First-principles data

| Crystal | Space group | Case | Method | Remark | Highest Γ-point phonon frequency [1/cm] |
|---|---|---|---|---|---|
| MgLaCu2 | Fm-3m | +3.6% biaxial strain in the (111) plane | r²SCAN | without LO-TO splitting | 245 |
| L12 CrPd3 | Pm-3m, No. 221 | - | PBEsol | not the ground state; without LO-TO splitting | 229 |